When the (Ta_Hf + Lu_Hf) complex in monoclinic HfO₂ (charge +1, spin 1/2, about C1 symmetry, nucleus: Lu with 7 O at 2.15 to 2.33 Å, part of the defect, 2.33 Å from the atom with the most spin) is calculated with r2SCAN on HSE06 geometries (remark: the isotropic part lacks core polarization), the ¹⁷⁵Lu isotropic hyperfine parameter a is -14.8 MHz and the anisotropic ¹⁷⁵Lu hyperfine constant b (A∥ = a + 2b) is 0.48 MHz.